I4/mcm TiSb2(112) contact to F-43m BP(111)A, fit 3 / r2SCAN+rVV10 with HSE06 band edges (remark: this method failed a lab check: a barrier's change between two metals on one substrate) / electron injection barrier 1.27 eV / hole injection barrier 0.683 eV
interface between V(110) and Hf-terminated orthorhombic perovskite-structured SrHfO3(101) / r2SCAN+rVV10 with HSE06 band edges / electron injection barrier 1.66 eV
P6/mmm LaGa2(10-11) contact to F-43m BN(110) / r2SCAN+rVV10 with HSE06 band edges (remark: this method failed a lab check: a barrier's change between two metals on one substrate) / electron injection barrier 2.29 eV / hole injection barrier 3.50 eV
Fm-3m Au(100) contact to Fd-3m ZnGa2O4(110), fit 4 / r2SCAN+rVV10 with HSE06 band edges (remark: this method failed a lab check: a barrier's change between two metals on one substrate) / electron injection barrier 1.03 eV / hole injection barrier 3.39 eV
WS2 monolayer contacted by Nb2CS2 / r2SCAN+rVV10 with HSE06 band edges (remark: this method failed a lab check: a barrier's change between two contacts, against spectra) / electron injection barrier 1.74 eV / hole injection barrier 0.327 eV
P6/mmm MgB2(10-11) contact to Fm-3m CaO(100) / r2SCAN+rVV10 with HSE06 band edges (remark: this method failed a lab check: a barrier's change between two metals on one substrate) / electron injection barrier 1.93 eV / hole injection barrier 3.38 eV
monolayer SnSe on VSe2 / r2SCAN+rVV10 with HSE06 band edges (remark: this method failed a lab check: a barrier's change between two contacts, against spectra) / electron injection barrier 1.42 eV / hole injection barrier 0.121 eV
I4/mmm In(101) contact to I-42d CuInSe2(101) / r2SCAN+rVV10 with HSE06 band edges (remark: this method failed a lab check: a barrier's change between two metals on one substrate) / electron injection barrier -0.0227 eV / hole injection barrier 0.764 eV; vs experiment: In on CuInSe2: Schottky barrier for holes = 0.62 eV (effective, I/V)
Cmcm ZrSi(001) on P63mc AlN(11-20), fit 2 / r2SCAN+rVV10 with HSE06 band edges (remark: this method failed a lab check: a barrier's change between two metals on one substrate) / electron injection barrier 2.41 eV / hole injection barrier 3.24 eV
P-62m TaN(11-20) on Pm-3m KZnF3(100) / r2SCAN+rVV10 with HSE06 band edges (remark: this method failed a lab check: a barrier's change between two metals on one substrate) / electron injection barrier 3.40 eV / hole injection barrier 2.97 eV
Sn/InAs(110) metal-semiconductor junction / r2SCAN with HSE06 band edges (remark: this method failed a lab check: a barrier's change between two contacts on one III–V crystal; this method failed a lab check: a barrier's change between two nitrides or other such compounds on Si or Ge) / electron injection barrier -0.393 eV / hole injection barrier 0.643 eV
P42/mnm TaO2(101) on Fd-3m Si(111) / r2SCAN+rVV10 with HSE06 band edges (remark: this method failed a lab check: a barrier's change between two metals on one substrate) / electron injection barrier 0.635 eV / hole injection barrier 0.480 eV
Gd on ZnSe(001) / r2SCAN with HSE06 band edges (remark: this method failed a lab check: a barrier's change between two contacts on one III–V crystal; this method failed a lab check: a barrier's change between two nitrides or other such compounds on Si or Ge; 4f levels left out) / electron injection barrier 0.362 eV / hole injection barrier 1.93 eV
arsenene monolayer contacted by TiN(100) / r2SCAN+rVV10 with HSE06 band edges (remark: this method failed a lab check: a barrier's change between two contacts, against spectra) / electron injection barrier 0.196 eV / hole injection barrier 1.91 eV
MoSe2 monolayer contacted by Ti(11-20) / r2SCAN+rVV10 with HSE06 band edges (remark: the sheet didn't stay whole; this method failed a lab check: a barrier's change between two contacts, against spectra) / electron injection barrier 0.999 eV / hole injection barrier 0.806 eV
P6_3/mmc TaS2(0001) contact to R-3m CdCl2(0001) / r2SCAN+rVV10 with HSE06 band edges (remark: this method failed a lab check: a barrier's change between two metals on one substrate) / electron injection barrier 2.12 eV / hole injection barrier 2.74 eV
P63/mmc Pt2B(0001) on Fm-3m CaS(100) / r2SCAN+rVV10 with HSE06 band edges (remark: this method failed a lab check: a barrier's change between two metals on one substrate) / electron injection barrier 0.853 eV / hole injection barrier 2.54 eV
P6_3/mmc Ti(0001) contact to R-3c LaAlO3(0001), fit 3 / r2SCAN+rVV10 with HSE06 band edges (remark: this method failed a lab check: a barrier's change between two metals on one substrate) / electron injection barrier 0.836 eV / hole injection barrier 4.41 eV
GaSe monolayer contacted by NbS2 / r2SCAN+rVV10 with HSE06 band edges (remark: this method failed a lab check: a barrier's change between two contacts, against spectra) / electron injection barrier 2.43 eV / hole injection barrier 0.556 eV
ZrSi/Si(111) metal-semiconductor junction / r2SCAN with HSE06 band edges / electron injection barrier 0.264 eV / hole injection barrier 0.855 eV
interface between W(110) and orthorhombic perovskite-structured YAlO3(100) / r2SCAN+rVV10 with HSE06 band edges / electron injection barrier 3.05 eV
Im-3m Fe(110) contact to Pnma LaInO3(001), fit 2 / r2SCAN+rVV10 with HSE06 band edges (remark: this method failed a lab check: a barrier's change between two metals on one substrate) / electron injection barrier 0.608 eV / hole injection barrier 3.74 eV
Fm-3m Ir(100) contact to I4_1/amd HfSiO4(101) / r2SCAN+rVV10 with HSE06 band edges (remark: this method failed a lab check: a barrier's change between two metals on one substrate) / electron injection barrier 4.02 eV / hole injection barrier 3.27 eV
SnO monolayer contacted by HfN(100) / r2SCAN+rVV10 with HSE06 band edges (remark: this method failed a lab check: a barrier's change between two contacts, against spectra) / electron injection barrier 1.33 eV / hole injection barrier 2.65 eV